| Formula | Symmetry | Case | Theory | Length of lattice vector a [angstrom] | b-axis length [angstrom] | Unit cell dimension c [angstrom] | ρ [g/cm3] | Average distance from each atom to its closest neighbor [angstrom] | Smallest first-neighbour distance of lutetium [angstrom] |
|---|---|---|---|---|---|---|---|---|---|
| orthorhombic LuVHg | Fmm2, #42 | under biaxial strain of -3% in the (010) plane | DFT-PBEsol | 4.819 | 5.052 | 9.532 | 12.21 | 2.843 | 2.887 |